DFT results

- Al(C2H5)Cl on Al/Ni-terminated NiAl(110): rev-vdW-DF2 (remark: this method missed its lab check) reaction energy to form it from solid aluminum and gaseous CH4, HCl and H2 -1.05 eV
- gas-phase reaction AsMe2(nPr) → AsMe2 + nPr: ωB97M-V//PBE0-D3(BJ) BDE_298 260.3 kJ/mol, Gibbs free energy of reaction at 298 K and 1 bar 204 kJ/mol, Gibbs free energy of reaction at 500 K and 1 bar 165 kJ/mol, Gibbs free energy of reaction at 700 K and 1 bar 126 kJ/mol
- polar orthorhombic (Pca21) HfO2, (001) film, biaxial strain ε = +1%, lowest-lying unconstrained +P to −P path found, 32 f.u.: HSE06 on r2SCAN+rVV10 geometries computed band gap (at the transition state) 6.16 eV
- α-cristobalite SiO2(101) with 4.9 Si-CH3 per nm², etch step (*O)3Si(CH3) + HF(g) → (*O)3SiF + CH4(g) (HF replacing CH3), periodic surface cell, 1.63 nm² in area: transition-state theory on ωB97M-V//r2SCAN+rVV10 with a CCSD(T) cluster correction (remark: r2SCAN+rVV10 missed its lab check on barriers) log10 of the pseudo-first-order rate constant in s⁻¹ per free site, from the gas at 1 Torr and 25 °C -27.6, log10 of the pseudo-first-order rate constant in s⁻¹ per free site, from the gas at 1 Torr and 250 °C -14.7, log10 of the pseudo-first-order rate constant in s⁻¹ per free site, from the gas at 1 Torr and 600 °C -7.8, log10 of the rate coefficient in s⁻¹ for crossing the activation barrier from the adsorbed state, 25 °C -24.0, log10 of the rate coefficient in s⁻¹ for crossing the activation barrier from the adsorbed state, 250 °C -8.6, log10 of the rate coefficient in s⁻¹ for crossing the activation barrier from the adsorbed state, 600 °C -0.5
- α-Si3N4, Na dopant on a Si site, Wyckoff position 6c, coordinated by 4 N at an average distance of 1.74 Å: G0W0 from r2SCAN + r2SCAN relaxation energies (remark: an unsure finite-size correction; the host's gap may be too narrow; not converged with the cell's size; not checked against measurements) transition level ε(2−/3−) measured from the VBM 3.44 eV
- gaseous AsOI, name: iodooxoarsenic: B2GP-PLYP-D3(BJ)//ωB97X-D3(BJ) (remark: not checked against measurements; probably a little low, as the bonds to iodine come out too short) vertical electron affinity (VEA) 1.57 eV, vertical detachment energy of the anion 1.98 eV
- 4H-SiC (space group P63mc, hexagonal), H–P defect pair (H_i–P_C), 4H polytype, charge 0, Cs symmetry, local vibrational mode: the highest of 3, mainly a stretch of Si-H: r2SCAN harmonic vibrational frequency 2011 1/cm, harmonic LVM frequency ω after D-for-H substitution at the defect 1439 1/cm
- the gas-phase dissociation VOBr3 → VOBr2 + Br: B2GP-PLYP-D3(BJ)//ωB97X-D3(BJ) (remark: not checked against measurements) 0 K bond dissociation energy 3.38 eV
- amorphous InGaZnO4 of low density (5.24 g/cm³), Ga atom (bonded to 4 O; 3.34 Å from the defect) at interstitial H (charge -1; as a hydroxyl; nearest metals Zn at 2.4 Å, In at 2.6 Å, In at 3.0 Å, Ga at 3.2 Å and Ga at 3.2 Å): LAK on r2SCAN geometries (remark: such values missed their lab check; a learned potential made the glass; metals trap two of the electrons, and in HSE06 such forms are almost never as stable as charge +1; includes a lasting rearrangement of the glass; the sign means little, as η is near 1) ⁷¹Ga C_Q 14.9 MHz
- polar orthorhombic (Pca21) Hf0.5Zr0.5O2 with Ti on 6.25% of the cation sites, (001) film at -3% biaxial strain, one quasi-random Hf15Zr15Ti2O64 cell, lowest unconstrained path found for polarization reversal in 32 formula units: HSE06 on r2SCAN+rVV10 geometries computed band gap (at the transition state) 4.77 eV
- SiMe2(NMe2)2 adsorbed on bare monoclinic ZrO2(-111), molecular adsorbate, areal density 0.75 nm⁻²: rev-vdW-DF2//r2SCAN+rVV10 (remark: not checked against measurements) adsorption energy, negative when adsorption is favourable -1.53 eV
- gas-phase reaction HfCl4 + cyclo[NHSiH2NHSiH2] → Hf(NHSiH2NHSiH2Cl)Cl3, second reactant: a molecular model of a silazane ring of two Si; surface modeled: silicon nitride: r2SCAN-D4//ωB97X-D3(BJ) (remark: not checked against measurements; a structure keeps a stray imaginary mode) enthalpy of activation at 298 K (singlet pathway, from separated reactants) -20.6 kJ/mol
- fluorite-type CoSi2, vacancy-assisted diffusion of substitutional Al on Co sites, path: the lowest for long-range travel: RPBE (remark: a rival form or path lies close; not checked against measurements) pressure derivative of the migration barrier, dE_m/dP 5.1 Å^3, dE_m/dε for in-plane biaxial strain, (001) plane (ε > 0 in tension, min. over orientations) -115 meV/%, strain derivative of the migration barrier for biaxial strain in the (001) plane (tensile positive), maximum over orientations 21 meV/%, minimum strain derivative of the migration barrier over orientations, uniaxial stress along [100] (tensile strain positive) -50 meV/%, (∂E_m/∂ε)_max over orientations, uniaxial stress along [100], tension positive 33 meV/%
- tetragonal (P42/nmc) phase of Hf0.5Zr0.5O2 doped with La on 6.25% of cation sites, with 1.56% of the O sites vacant for charge compensation, in-plane lattice fixed to the polar phase's (111) plane at +1% biaxial strain, most stable orientation of this phase, one Hf15Zr15La2O63 special quasirandom structure: LDA (remark: the same calculation in r2SCAN+rVV10 missed its lab check; the tetragonal cell is distorted, and is tetragonal only on average) relative energy (polar Pca2_1 film = 0) 5.1 meV per formula unit
- nitrogen vacancy near the Si3N4/Si(001) interface, 3-coordinated site (all Si) in amorphous Si3N4, 2.3 Å away from interface 2: HSE06 (remark: one site in one model; shallow levels aren't counted; includes a wider rearrangement of the stack; probably a metastable form) stable charge state q for E_F = E_V (Si) 1 e, thermodynamically stable charge state for E_F at the Si CBM -1 e
- Mg and Hf co-doped wurtzite AlN (16.7% and 16.7% of cation sites, respectively), (0001) film, -1% biaxial strain, one Al32Mg8Hf8N48 SQS: PBEsol (remark: not checked against measurements) longitudinal bulk acoustic wave velocity along the c axis, open circuit 7.59 km s⁻¹